A complex of a lithium-for-aluminum substitution and a hafnium-for-aluminum substitution in wurtzite AlN (space group P6_3mc) (charge 0, spin 1/2, about C1 symmetry, nucleus: Al with 4 N at 1.87 to 1.91 Å, 1.91 Å from the atom with the most spin) was studied in PBEsol on HSE06 geometries (remark: the isotropic part lacks core polarization), where its isotropic ²⁷Al hyperfine coupling a equals -18.9 MHz and its axial ²⁷Al hyperfine coupling b (A∥ = a + 2b) equals 0.90 MHz.
Within HSE06 on r²SCAN geometries, Si-doped InAlP2 (P-4m2, 1.4×10²¹ cm⁻³, 12.5% of Al sites substituted) (neutral dopants arranged periodically in an ordered alloy, fixed undoped r2SCAN cell, without spin-orbit interaction) (remark: not checked against measurements; the Fermi level is uncertain; the sampled k-points may miss some valleys) is found to have a Fermi level above the conduction band edge of 0.355 eV.
A complex of a lithium-for-zinc substitution and a hafnium-for-indium substitution in monoclinic InGaZnO4 (space group P2/m) (Ga and Zn ordered in rows, charge +1, spin 1/2, on the In site with 6 O at a mean 2.19 Å, about C1 symmetry, nucleus: O with 2 Ga at 1.91 to 2.11 Å and 2 Zn at 1.98 to 2.02 Å, 2.67 Å from the atom with the most spin) was studied in DD-PBE0 on HSE06 geometries, where its isotropic ¹⁷O hyperfine coupling a equals -6.78 MHz, its axial ¹⁷O hyperfine coupling b (A∥ = a + 2b) equals -8.46 MHz, its quadrupole coupling eQVzz/h of ¹⁷O equals -2.29 MHz and its net spin on the atom (in its Voronoi cell) equals 0.045 electrons.
Within transition-state theory on HSE06-D3(BJ)//r²SCAN+rVV10, the etch step (*N)3Si(OH) + H2O(g) + H2O(g) → (*N)2Si(OH)2 + *NH + H2O(g) (H2O breaking the Si-N back bond, with a second H2O as the proton's relay) on β-Si3N4(10-10) with 4.5 NH2 and 4.5 NH per nm² (1.32 nm² cell) (remark: r2SCAN+rVV10 missed its lab check on barriers) is found to have a log10 of the rate constant of crossing the barrier in s⁻¹ (from the adsorbed state, 25 °C) of -33.1, a log10 of the rate constant of crossing the barrier in s⁻¹ (from the adsorbed state, 250 °C) of -14.1 and a log10 of the rate constant of crossing the barrier in s⁻¹ (from the adsorbed state, 600 °C) of -3.9.
Within r2SCAN, cubic NaCl (space group Fm-3m) (tensile loading in the [110] direction, uniaxial stress state) (remark: past the first instability in r2SCAN) is found to have a volume change (at 28.7% tensile strain) of 18.0 %, a volume change (at 30% tensile strain) of 19.0 %, a volume change (at 32.5% tensile strain) of 21.2 %, a volume change (at 35% tensile strain) of 23.6 % and a volume change (at 37.5% tensile strain) of 26.0 %.
ZrO2:Ti (12.5 cat%) in the monoclinic P21/c phase (lattice-matched to the polar phase's (001) plane under -2% biaxial strain, own minimum-energy orientation, cation disorder from a single Zr28Ti4O64 SQS) was studied in r²SCAN+rVV10 (remark: not checked against measurements), where its energy relative to the polar Pca21 film equals -33.9 meV per formula unit.
A complex of a substitutional nitrogen impurity and a substitutional beryllium impurity in cubic C (space group Fd-3m) (charge state 0, total spin 1/2, point group approx. Cs) was studied in PBEsol on HSE06 geometries, where its net spin on all the Be atoms equals 0.11 electrons, its net spin on all the C atoms equals 0.89 electrons and its net spin on all the N atoms equals 0.00 electrons.
A vanadium-for-hafnium substitution in tetragonal HfSiO4 (space group I4_1/amd) (charge -1, spin 1, about Cs symmetry, nucleus: Hf with 8 O at 2.10 to 2.29 Å, 3.52 Å from the atom with the most spin) was studied in PBEsol on HSE06 geometries (remark: hardly checked against measurements for such a metal; the isotropic part lacks core polarization), where its isotropic ¹⁷⁷Hf hyperfine coupling a equals 3.87 MHz and its axial ¹⁷⁷Hf hyperfine coupling b (A∥ = a + 2b) equals 0.25 MHz.
the gas-phase conversion of GaH2(C2H5) to GaH3 via protonolysis by H2 with release of C2H6 was studied in PBE0-D3(BJ)//ωB97X-D3(BJ) (remark: the same calculation in ωB97M-V missed its lab check on activation energies), where its activation enthalpy at 298 K (from separated reactants, singlet path) equals 108.9 kJ/mol.
Within RPBE on rescaled r²SCAN geometries, a freestanding 0.95-nm-diameter nanowire oriented along the [0001] direction of hexagonal VSi2 (space group P6_222) (36 atoms per unit cell, composition V12Si24, T = 300 K, transport along the wire axis) (remark: not checked against measurements) is found to have a ballistic conductance (Fermi level shifted by -0.2 eV) of 2.30 G₀, a ballistic conductance (Fermi level shifted by -0.1 eV) of 1.79 G₀, a ballistic conductance (Fermi level shifted by +0.1 eV) of 2.40 G₀ and a ballistic conductance (Fermi level shifted by +0.2 eV) of 2.42 G₀.
Within r²SCAN+rVV10, Ta(NMe2)5 adsorbed on hydroxylated hexagonal La2O3(0001), with 10.0 OH per nm² (molecularly adsorbed at 0.83 per nm²) (remark: one of several forms of this termination; the surface is metastable, as it has a lower form; a bond of the surface opens) is found to have a deformation energy of the surface of 1.00 eV, a deformation energy of the adsorbate of 0.98 eV, an interaction energy of the deformed adsorbate and surface of -3.34 eV and a nonlocal dispersion term of the adsorption energy of -0.84 eV.
Within r²SCAN+rVV10, initially bare Si(100), with buckled dimers (p(2×2)), after adsorbing 5.1 HCl per nm² (1.18 nm² cell) (remark: a rebuilt layer, which a real surface needn't reach; this method missed its lab check on level shifts) is found to have a highest occupied level of the slab's upper half (relative to vacuum) of -5.97 eV and a lowest unoccupied level of the slab's upper half (relative to vacuum) of -4.42 eV.
Within r2SCAN, arsenic on the indium sublattice at the P-core 90° Shockley partial dislocation in cubic InP (space group F-43m) (Burgers vector 1/6⟨112⟩, line along ⟨110⟩, glide plane (111), core structure: glide set, with the double-period reconstruction, one defect per 16.7 Å of line) (remark: this method missed its lab check in Si) is found to have a binding energy to the dislocation (positive if they attract, Fermi level 0.49 eV above the valence band) of 1.01 eV and a binding energy to the dislocation (positive if they attract, Fermi level 1.03 eV above the valence band) of 1.59 eV.
Within harmonic transition-state theory on RPBE//rev-vdW-DF2, the reaction MoO2* → MoO* + O* on Si-terminated Mo3Si(110) precovered with 14.8 Si per nm² (1.35 nm² cell) (remark: the surface itself rearranges; an adsorbed state may be short-lived; the layer has a lower arrangement that the search missed; the saddle has no imaginary mode on a rigid slab; a lower path, on which other bonds change too, may exist; the barrier may be too low, as DFT didn't follow the whole path) is found to have a log10 of the backward rate constant in s⁻¹ (300 °C, per site at unit coverages) of 1.3.
Within ωB97M-V//ωB97X-D3(BJ), the gas-phase dissociative electron attachment e⁻ + Sc(OH)(OEt)2 → Sc(OH)(OEt) + OEt⁻ (remark: not checked against measurements) is found to have a thermochemical threshold energy at 0 K of 3.28 eV.
Within CCSD(T)//ωB97X-D3(BJ), the gas-phase dissociative ionization e⁻ + AlMe2(CH2tBu) → AlMe2 + CH2tBu⁺ (rearranged) + 2 e⁻ (remark: not checked against measurements) is found to have a thermochemical threshold energy at 0 K of 10.02 eV.
Within r²SCAN on r²SCAN+rVV10 geometries, an Al atom (bonded to O and 2 C, and to O of the surface) of intact adsorbed AlMe2(OiPr) on bare monoclinic-phase ZrO2 (-111) substrate (coverage 0.75 × 10¹⁴ cm⁻²) is found to have a Bader charge of Al (ground state) of 2.36 e, a Bader charge of Al (with the core hole, counting its charge) of 2.57 e and an adsorbate's gain of Bader electrons with the core hole (which overstates the charge transfer) of 0.21.
Within r2SCAN, Cu substituting for Ni at the coincidence interface of Si-terminated NiSi2(111) with Ti-terminated TiN(111) (most stable site, one solute atom per 0.88 nm², matched at 7:12 surface cells, rotated by 10.9°, TiN strained by -2.8% and -2.8%) (remark: an idealized interface, with no sites tried inside the TiN) is found to have a shortest Cu-Si distance from the solute of 2.34 Å, a shortest Cu-Ti distance from the solute of 2.92 Å, a Bader charge of the Cu solute of -0.42 e, a Hirshfeld magnetic moment of the Cu solute of 0.00 μB and a Voronoi volume of the Cu solute of 13.9 Å³.
Be on Si's site next to Ti on Si's site in 4H-SiC (space group P63mc) (in its lowest form at each charge) was studied in r2SCAN (remark: not checked against measurements), where its transition level above valence band (-1/-2) equals 0.80 eV, its pressure coefficient of the transition level's height above the valence band (-1/-2) equals -1 meV/GPa and its pressure coefficient of the transition level's depth below the conduction band (-1/-2) equals 4 meV/GPa.
Interstitial Ta in zinc-blende GaAs (space group F-43m) (charge +2, spin 3/2, about Td symmetry, nucleus: As with 4 Ga at 2.37 to 2.47 Å, 5.05 Å from the atom with the most spin, mean of 4 alike) was studied in HSE06, where its quadrupole coupling eQVzz/h of ⁷⁵As equals 60.4 MHz, its field-gradient asymmetry η equals 0.00, its net spin on the atom (in its Voronoi cell) equals 0.003 electrons and its net s spin on the atom (in its PAW sphere) equals 0.001 electrons.
Within HSE06, a silicon-for-yttrium substitution in C-type Y2O3 (charge 0, spin 1/2, on the Y site with 6 O at a mean 2.28 Å, about C1 symmetry, nucleus: O with 4 Y at 2.25 to 2.30 Å, 4.2 Å from the atom with the most spin) (remark: this charge is never the stable one) is found to have a net p spin on the atom (in its PAW sphere) of 0.007 electrons.
Within CCSD(T) with a fixed core hole on r²SCAN+rVV10 geometries, a B atom (bonded to H and 2 N; one of 3 alike) of gaseous borazine (molecule in isolation) is found to have a core-level B 1s binding-energy shift (relative to B bonded to 3 Cl in gaseous BCl3) of -3.84 eV.
Within ωB97X-D3(BJ), the gas-phase protolysis Nb((CH3)3CN)(N(CH3)2)3 + CH3CH(CH3)OH → Nb(CH3CH(CH3)O)((CH3)3CN)(N(CH3)2)2 + HN(CH3)2 is found to have a reaction entropy at 298 K and 1 bar of 0.9 J/(mol K) and a zero-point contribution to the reaction enthalpy of 1.9 kJ/mol.
Within PBEsol ΔSCF on r²SCAN+rVV10 geometries, an O atom (bonded to C) of intact adsorbed CO on surface-hydroxylated m-HfO2(001) (7.6 OH_br/nm²) (coverage 0.95 × 10¹⁴ cm⁻²) (remark: not checked against measurements; less sure, as electrons probably drifted into a level that the hole pulls down) is found to have a core-level O 1s binding-energy shift (relative to O bonded to C in gaseous CO) of -2.44 eV.